Q: What does r²SCAN give for an In atom (with a share of the trapped electrons; neighbours O at 2.11, 2.16, 2.19 and 2.44 Å; nearest metal Ga at 2.57 Å; 1.87 Å from the defect) at an O vacancy with one H 2.4 Å away (charge -1; as H on metal; the missing O was bonded to 1 In and 2 Ga; the metals nearest to the vacant site are Ga at 1.3 Å, In at 1.9 Å, Ga at 2.2 Å, Ga at 3.6 Å and In at 3.6 Å) in amorphous In-Ga mixed oxide with a molar In-to-Ga ratio of 1:1 (remark: such values missed their lab check, which had only other elements; a learned potential made the glass; metals trap two of the electrons, and in HSE06 such forms are almost never as stable as charge +1)?
A: The ¹¹⁵In quadrupolar coupling constant C_Q is -364 MHz and the electric field gradient asymmetry parameter is 0.72.

Q: What does r2SCAN on HSE06 geometries give for an O-site vacancy complexed with O-site S (V_{O}–S_{O}) in wurtzite zinc oxide in #186 (charge +1, spin 1/2, about Cs symmetry, nucleus: S with 4 Zn at 2.24 to 2.30 Å, part of the defect, 2.24 Å from the atom with the most spin) (remark: this charge is never the stable one)?
A: The ³³S nuclear quadrupole coupling constant is -5.66 MHz and the integrated spin magnetization in the atom's Voronoi volume is 0.048 electrons.

Task: estimate the HSE06-D3(BJ)//r2SCAN+rVV10 with a ωB97M-V cluster correction result for the etch step Br2(g) → Br (held as an anion, near the surface but with no covalent bond to it) + Br (on the site's own Ge and its neighbour Ge), with the surface's Ge-Ge (the named bond) parted (the first reaction of Br2 near the Ge-Ge chain bond of (*Ge)(*GeH)2GeBr) on Ge(110) capped by a monolayer of H, one on each topmost Ge (surface unit cell of 1.36 nm²) (remark: r2SCAN+rVV10 missed its lab check on barriers; a lower path may exist; another bond may react more easily).
Answer: ΔE‡ relative to the adsorbed state 1.33 eV, energy of the transition state relative to the isolated reactants 1.03 eV, Ea,rev 0.44 eV and overall activation energy, taken as the largest climb from any state to a later one 1.33 eV

Q: What does HSE06 give for Mn on Hf's site in HfZrO4 in Pc (polar orthorhombic phase, Hf and Zr in alternate (001) planes, charge -1, spin 2, about C1 symmetry, nucleus: O with 1 Mn at 1.97 Å, 1 Hf at 2.07 Å and 1 Zr at 2.20 Å, 1.97 Å from the atom with the most spin) (remark: the sign means little, as η is near 1)?
A: The ¹⁷O nuclear quadrupole coupling e²Qq/h is -3.33 MHz and the asymmetry parameter η is 0.93.

Q: What does PBEsol give for Mn at the Σ7 (321)[-111] symmetric tilt grain boundary in fcc Cu (1.05 solute atoms per nm²) (remark: the same calculation in r2SCAN missed its lab check)?
A: The solute segregation energy from its most stable site in bulk Cu to the most favourable segregation site (negative for exothermic segregation) is -0.24 eV.

Task: estimate the r²SCAN result for H interstitial in an amorphous In-Ti mixed oxide (In:Ti = 5:1 by moles of metal) (charge +1, hydroxyl O bonded to In at 2.15, 2.21 and 2.32 Å, next O at 1.5 Å from H) (remark: a learned potential made the glass; this method's wavenumbers just missed their lab check).
Answer: O-H stretching vibration wavenumber without anharmonic correction 2528 cm^-1, r(O–H) 1.025 Å and Bader charge on H 0.62 e

Q: What does r2SCAN with HSE06 band edges give for a Ta interstitial defect (Taᵢ) in sphalerite (zinc sulfide) (remark: a lower state may be missing; a further charge may be stable)?
A: The lowest stable charge state is -1 e.

Task: estimate the HSE06 on r2SCAN geometries result for a Ga atom (neighbours O at 1.87, 1.87 and 1.87 Å; H at 1.52 Å; nearest metal Ga at 2.94 Å; 1.52 Å from the defect) at an O vacancy holding one H (charge -1; as H on metal; the missing O was bonded to 3 Ga; nearest metals Ga at 1.6 Å, Ga at 1.9 Å, Ga at 2.1 Å, Ga at 3.2 Å and Ga at 3.4 Å) in Ga₂O₃ in the amorphous state (remark: such values missed their lab check; a learned potential made the glass; metals trap two of the electrons).
Answer: ⁷¹Ga C_Q -32.5 MHz and electric field gradient asymmetry parameter 0.79

Task: estimate the r2SCAN+rVV10//rev-vdW-DF2 result for SiCl4 adsorbed on Si-terminated TaSi2(10-12) precovered with 6.5 CH3O per nm² (1.53 nm² cell) (remark: the same calculation in rev-vdW-DF2 missed its lab check on clean surfaces).
Answer: chemisorption or physisorption energy (negative if bound) -0.33 eV and shift in adsorption energy vs. the clean surface (positive if weaker) 0.09 eV

Task: estimate the TASK on r2SCAN geometries result for Te_P-doped InAlP₂ (P-4m2) at 3.12% site fraction, 6.8×10²⁰ Te/cm³ (neutral dopants arranged periodically in an ordered alloy, fixed undoped r2SCAN cell, without spin-orbit interaction) (remark: not checked against measurements; the sampled k-points may miss some valleys).
Answer: electron Fermi energy referenced to the conduction band edge 0.168 eV

Q: What does LAK on r2SCAN geometries give for a Zn atom (bonded to 4 O at 1.95 to 2.09 Å) in amorphous Ga-Zn mixed oxide with a molar Ga-to-Zn ratio of 1:5 (quenched structure 7, no defects) (remark: such values missed their lab check; a learned potential made the glass; the sign means little, as η is near 1)?
A: The ⁶⁷Zn quadrupolar coupling constant C_Q is 17.7 MHz.

Task: estimate the harmonic transition-state theory on optB88-vdW//rev-vdW-DF2 result for scission of surface-bound Ru(PF₂)(PF₃)₂ into surface-bound Ru(PF₃)₂ and PF₂ on Ru(0001) (remark: the same calculation in rev-vdW-DF2 missed its lab check on barriers; a ligand is bound by another atom than usual).
Answer: base-10 logarithm of the per-site reverse rate constant in s⁻¹ at 300 °C and unit coverages 8.7

Q: What does rev-vdW-DF2//r2SCAN+rVV10 give for the reaction O-H* + SiHMe3 → O-SiMe3* + H2 (first ligand exchange) on α-Al₂O₃(0001) hydroxylated to 15.3 bridging OH/nm² (1.37 nm² surface cell) (remark: not checked against measurements)?
A: The E(pre-reaction complex) − E(surface) − E(gas-phase reactant) is -0.42 eV, the reaction energy from separated reactants to separated products is 0.39 eV, the reaction energy at the best site found, after byproduct desorption and relative to the separated reactants is -0.89 eV, the reaction energy from isolated reactants to adsorbed products (before desorption) is 0.31 eV and the volatile by-product desorption energy is 0.08 eV.

Q: What does HSE06 on r2SCAN geometries give for a Ga atom (bonded to 5 O; 2.35 Å from the defect) at interstitial H (charge +1; as a hydroxyl; nearest metals Ga at 2.3 Å, Ga at 2.4 Å, In at 2.8 Å, Ga at 3.0 Å and Ga at 3.0 Å) in amorphous In-Ga mixed oxide with a molar In-to-Ga ratio of 1:2 (remark: such values missed their lab check; a learned potential made the glass)?
A: The ⁷¹Ga C_Q is 25.3 MHz.

Task: estimate the ωB97X-D3(BJ) result for the gas-phase oxidative addition Pt(CH3)2 + HF → PtH(CH3)2F.
Answer: reaction entropy ΔSr (298 K, 1 bar) -128.5 J/(mol K) and zero-point vibrational energy contribution to the heat of reaction 8.4 kJ/mol

Q: What does RPBE//rev-vdW-DF2 give for CH₃ on hfac-covered Al-terminated θ-CuAl₂(001) (2.2 hfac per nm²) (1.83 nm² cell, hfac: hexafluoroacetylacetonate) (remark: the same calculation in rev-vdW-DF2 missed its lab check on clean surfaces; the surface itself rearranges; the layer rearranges into a lower form than its reference; the search may have missed a lower arrangement of the layer; the clean surface's cell may differ in width)?
A: The shift in adsorption energy vs. the clean surface (positive if weaker) is 0.24 eV.

Task: estimate the r²SCAN result for Se-doped β-Ga₂O₃ (C2/m, 4.17% of Ga sites substituted, 1.6×10²¹ cm⁻³) (ordered neutral dopants, site CN = 4 (O neighbors), undoped-host lattice (r2SCAN), site sym. m, w/o SOC) (remark: not checked against measurements; another form is close in energy, and other methods may prefer it).
Answer: calculated Se p in-gap level position (minority spin, mean) relative to the valence band maximum 3.12 eV, calculated lower edge of the minority-spin Se p in-gap level relative to the valence band maximum 3.07 eV, calculated top of the minority-spin Se p level in the gap above the valence band edge 3.15 eV, minority-spin in-gap Se p level occupation 0.0 % and fraction of the minority-spin Se p in-gap state localized on Se 53 %

Task: estimate the r2SCAN+rVV10 result for a C atom (in C8H19MoN2S; bonded to 3 H and C; one of 6 alike) of the adsorbed product of the step O-Mo(NtBu)2(NMe2)* + H2S → O-Mo(NtBu)2(SH)* + HNMe2 (earlier: Mo(NtBu)2(NMe2)2 binds at O-H and loses NMe2 as HNMe2) on α-cristobalite SiO2(101) with 4.9 single silanols per nm² (coverage 0.61 per nm²) (remark: the product may have lower forms).
Answer: interatomic distance between bonded C and H atoms 1.09 Å, bond length d(C-C) 1.53 Å and z − z(top heavy atom of the adsorbate-free surface) 3.0 Å

Task: estimate the RPBE-D3//r2SCAN+rVV10 result for GeH₄ adsorbed on hydroxylated rutile SnO₂(110), with 4.7 terminal OH and 4.7 bridging OH per nm² (coverage 0.78 × 10¹⁴ cm⁻², molecular state) (remark: not checked against measurements; depends on the slab's thickness).
Answer: E_slab+ads − E_slab − E_ads,free -0.23 eV

Q: What does RPBE on rescaled r2SCAN geometries give for P trapped at a vacancy in Al in Fm-3m (vacancies in equilibrium, under 1 bar each of PH3 and H2, if no compound forms) (remark: not checked against measurements)?
A: The base-10 logarithm of the solid solubility of phosphorus at 100 °C in atoms per matrix atom is -6.7 and the base-10 logarithm of the solid solubility of phosphorus at 400 °C in atoms per matrix atom is -2.5.

Task: estimate the r²SCAN result for an O atom (bonded to 1 In, 1 Ga and 1 Zn; to 2 In, 1 Ga and 1 Zn without the defect; 3.31 Å from the defect) at an O vacancy holding one H (charge -1; as H on metal; the missing O was bonded to 4 In; nearest metals In at 1.8 Å, In at 2.1 Å, In at 2.5 Å, In at 2.5 Å and Ga at 3.4 Å) in In-Ga-Zn oxide (amorphous, 4:1:1 metal atomic ratio) (remark: not checked against measurements; a learned potential made the glass; it may ionize in a larger cell; metals trap two of the electrons, and in HSE06 such forms are almost never as stable as charge +1; without the cell's charged background, about 0.2 eV higher per unit of positive charge; with the core hole its sign may differ).
Answer: initial-state contribution to the O 1s binding energy shift from the average over O atoms in the defect-free film -0.24 eV and ΔEB(O 1s, initial state) with respect to the same site in the defect-free cell -0.23 eV

Task: estimate the optB88-vdW on rev-vdW-DF2 geometries result for an ordered monolayer of the thiol C6H6S (R-SH → RS* + ½ H2, R = phenyl) on bare Ni(111) surface (remark: this kind of calculation missed its lab check; at one density or more, a ring has leant over, and binds through its carbons).
Answer: packing density with the lowest energy per molecule among 3.21, 3.85 and 4.81 4.81 molecules/nm²

Q: What does ωB97M-V//r2SCAN+rVV10 give for the reaction Ga(Me2amd)2* + F* + H(Me2amd)(g) → Ga(Me2amd)3* + HF(g) (Me2amd = N,N'-dimethylacetamidinate) at a top Ga atom (originally bonded to 6 F) on GaF₃(011̄2) surface at a six-coordinate site (surface unit cell of 2.01 nm²) (remark: not checked against measurements; a state may be metastable)?
A: The ΔE_rxn for the ligand-uptake step is 0.96 eV.

Q: What does harmonic transition-state theory on RPBE//rev-vdW-DF2 give for Ni(PF₃)₄* dissociation to Ni(PF₃)₃* + PF₃* on Si-precovered NiSi(111) (Ni/Si termination, 2.6 Si adatoms nm⁻²) (1.54 nm² surface supercell) (remark: may be too fast, as any rise to the separated fragments isn't counted)?
A: The log10 of the reactive uptake coefficient per gas-surface collision at T = 300 °C is -18.4.